{"compound": "Si-H cleavage by OH⁻(aq) in SiH(OH)2-H", "system": "associative attack at 1 molar etchant, with 3 more water molecules included explicitly", "method": "B3LYP-D4/C-PCM", "remark": "this method missed its lab check", "Gibbs energy rise at 25 °C (between the two points that set ωB97M-V's barrier) [kJ/mol]": 58.6}
{"compound": "aqueous hydrolysis of the germanium model compound GeH2(GeH3)-GeH3 at the Ge-Ge bond", "system": "cluster-continuum, 1 added explicit waters, pure H2O, direct pathway without adduct intermediate", "method": "B3LYP-D4/C-PCM", "remark": "this method missed its lab check; a lower path may exist; ωB97M-V's barriers for Ge and SiGe are far above those from measured etch rates", "Gibbs energy rise at 25 °C (between the two points that set ωB97M-V's barrier) [kJ/mol]": 195.0}
{"compound": "aqueous cleavage of the Ga-N bond of [Ga(OH)3-NH2]⁻ (a cluster model of GaN in an alkali) by F⁻", "system": "3 additional explicit water molecules, 1 M etchant, pathway in which the metal first binds the incoming group", "method": "B3LYP-D4/C-PCM", "remark": "this method missed its lab check; continuum solvation is poor at so high a charge; the metal has fewer neighbors than in many solids, so may react far more easily than its film; the metal may hold too few waters; ωB97M-V's barriers on metals are below measured ones", "Gibbs energy rise at 25 °C (between the two points that set ωB97M-V's barrier) [kJ/mol]": 46.7}
{"compound": "aqueous reaction Si(CH3)(OH)2-OSiH3 + H2O (Si–O cleavage, low-k organosilicate cluster model)", "system": "cluster-continuum, 1 added explicit waters, pure H2O, direct pathway without adduct intermediate", "method": "B3LYP-D4/C-PCM", "remark": "this method missed its lab check", "Gibbs energy rise at 25 °C (between the two points that set ωB97M-V's barrier) [kJ/mol]": 136.4}
{"compound": "the aqueous cleavage of the Si-C bond of Si(OH)3-CH3 (a cluster model of a low-k organosilicate) by OH⁻", "system": "6 further explicit waters, etchant at 1 mol/L, associative path", "method": "B3LYP-D4/C-PCM", "remark": "this method missed its lab check; B3LYP-D4 and ωB97M-V disagree, so the saddle may be misplaced", "Gibbs energy rise at 25 °C (between the two points that set ωB97M-V's barrier) [kJ/mol]": 172.0}
{"compound": "Si–N bond cleavage in Si(NH2)F2-NHSiH3 (a silicon nitride cluster model) by OH⁻ with N(CH3)4⁺ in aqueous solution", "system": "associative route in 1 M pre-associated etchant with 3 extra explicit solvent waters", "method": "B3LYP-D4/C-PCM", "remark": "this method missed its lab check; ωB97M-V's Si-N barriers are far below those from measured etch rates", "Gibbs energy rise at 25 °C (between the two points that set ωB97M-V's barrier) [kJ/mol]": 58.2}
{"compound": "the aqueous cleavage of the Ga-N bond of GaF2(H2O)-NHGa(OH)2(H2O) (a cluster model of GaN) by H3PO4", "system": "3 further explicit waters, etchant at 1 mol/L, a path on which the metal first binds the new group", "method": "B3LYP-D4/C-PCM", "remark": "this method missed its lab check; the metal has fewer neighbors than in many solids, so may react far more easily than its film; the metal may hold too few waters; ωB97M-V's barriers on metals are below measured ones; forms with a further bridge, which can be much lower, were left out", "Gibbs energy rise at 25 °C (between the two points that set ωB97M-V's barrier) [kJ/mol]": 67.6}
{"compound": "combined attack of H3PO4 and H3O⁺ on B(OH)2–OSi(OH)3 with B–O bond rupture in water (molecular model of borosilicate glass)", "system": "associative route in 1 M pre-associated etchant with 3 extra explicit solvent waters", "method": "B3LYP-D4/C-PCM", "remark": "this method missed its lab check", "Gibbs energy rise at 25 °C (between the two points that set ωB97M-V's barrier) [kJ/mol]": 42.3}
{"compound": "Si-O bond-breaking step in wet etching of low-k SiCOH (modeled by the Si(CH3)(OH)2-OSiH3 cluster) by H3PO4 in water", "system": "associative attack at 1 molar etchant, with 2 more water molecules included explicitly", "method": "B3LYP-D4/C-PCM", "remark": "this method missed its lab check", "Gibbs energy rise at 25 °C (between the two points that set ωB97M-V's barrier) [kJ/mol]": 76.7}
{"compound": "Si–C bond scission in Si(OH)3-CH3, a molecular model of low-k organosilicate glass, via acidic hydrolysis with H3O⁺ in water", "system": "2 extra explicit H2O, [etchant] = 1 M, dissociative mechanism", "method": "B3LYP-D4/C-PCM", "remark": "this method missed its lab check; probably too high, as the hydronium must stay beside the bond", "Gibbs energy rise at 25 °C (between the two points that set ωB97M-V's barrier) [kJ/mol]": 162.1}
{"compound": "aqueous germanium–hydrogen bond oxidation in the Ge(SiH3)3–H cluster model of SiGe with ClO⁻ as the oxidizing agent", "system": "extra explicit H2O: 3, etchant: 1 mol/L, mechanism: one-step oxidation", "method": "B3LYP-D4/C-PCM", "remark": "this method missed its lab check; B3LYP-D4 and ωB97M-V disagree, so the saddle may be misplaced; only the oxidant's O transfer was searched, and its Cl transfer may be much faster; ωB97M-V's barriers for Ge and SiGe are far above those from measured etch rates", "Gibbs energy rise at 25 °C (between the two points that set ωB97M-V's barrier) [kJ/mol]": 75.7}
{"compound": "reaction of SiF3-PH2 (a cluster model of phosphorus-doped silicon) with water in aqueous solution that cleaves the Si-P bond", "system": "associative pathway in pure water, 3 extra explicit H2O", "method": "B3LYP-D4/C-PCM", "remark": "this method missed its lab check", "Gibbs energy rise at 25 °C (between the two points that set ωB97M-V's barrier) [kJ/mol]": 34.8}
{"compound": "reaction in water in which HF, acting with HCl, cleaves the Si–O bond of a Si(OSiH3)2(OH)-OH cluster used to model SiO2", "system": "associative route in 1 M pre-associated etchant with 3 extra explicit solvent waters", "method": "B3LYP-D4/C-PCM", "remark": "this method missed its lab check", "Gibbs energy rise at 25 °C (between the two points that set ωB97M-V's barrier) [kJ/mol]": 66.2}
{"compound": "reaction in water in which HF, acting with HCl, cleaves the Si–N bond of a Si(CH2SiH3)(OH)2-NHSiH3 cluster used to model SiCN", "system": "associative route in 1 M pre-associated etchant with 3 extra explicit solvent waters", "method": "B3LYP-D4/C-PCM", "remark": "this method missed its lab check; ωB97M-V's Si-N barriers are far below those from measured etch rates", "Gibbs energy rise at 25 °C (between the two points that set ωB97M-V's barrier) [kJ/mol]": 37.8}
{"compound": "aqueous cleavage of the Si-Si bond of SiH(OH)-Si on an edge of a ten-atom cage cut from silicon and capped with H, as on a (100) face (a cluster model of silicon) by acid hydrolysis with H3O⁺", "system": "with 3 extra water molecules treated explicitly, 1 mol L⁻¹ etchant, direct pathway involving no adduct", "method": "B3LYP-D4/C-PCM", "remark": "this method missed its lab check; probably too high, as the hydronium must stay beside the bond", "Gibbs energy rise at 25 °C (between the two points that set ωB97M-V's barrier) [kJ/mol]": 151.1}
{"compound": "hydrolytic cleavage of the silicon–oxygen bond of the SiO2 model compound Si(OH)2F-OSiH3 by H2O in an aqueous medium", "system": "associative pathway in pure water, 6 extra explicit H2O", "method": "B3LYP-D4/C-PCM", "remark": "this method missed its lab check", "Gibbs energy rise at 25 °C (between the two points that set ωB97M-V's barrier) [kJ/mol]": 48.6}
{"compound": "the aqueous oxidation of the Si-H bond of Si(SiH3)3-H (a cluster model of silicon) by H2O2", "system": "3 further explicit waters, etchant at 1 mol/L, one-step oxidation", "method": "B3LYP-D4/C-PCM", "remark": "this method missed its lab check", "Gibbs energy rise at 25 °C (between the two points that set ωB97M-V's barrier) [kJ/mol]": 141.1}
{"compound": "acidic Ga–O hydrolysis (cluster: Ga(OH)F(H2O)-OGa(OH)2(H2O), model for: Ga2O3, etchant: aq. H3O⁺)", "system": "with 3 extra water molecules treated explicitly, 1 mol L⁻¹ etchant, via hydrolysis", "method": "B3LYP-D4/C-PCM", "remark": "this method missed its lab check; the metal has fewer neighbors than in many solids, so may react far more easily than its film; the metal may hold too few waters; ωB97M-V's barriers on metals are below measured ones; forms with a further bridge, which can be much lower, were left out", "Gibbs energy rise at 25 °C (between the two points that set ωB97M-V's barrier) [kJ/mol]": 46.6}
{"compound": "aqueous cleavage of the Si-N bond of SiCl(OH)2-NHSiH3 (a cluster model of nitride with leftover Cl) by H3PO4 with H3O⁺", "system": "associative route in 1 M pre-associated etchant with 3 extra explicit solvent waters", "method": "B3LYP-D4/C-PCM", "remark": "this method missed its lab check; ωB97M-V's Si-N barriers are far below those from measured etch rates", "Gibbs energy rise at 25 °C (between the two points that set ωB97M-V's barrier) [kJ/mol]": 33.2}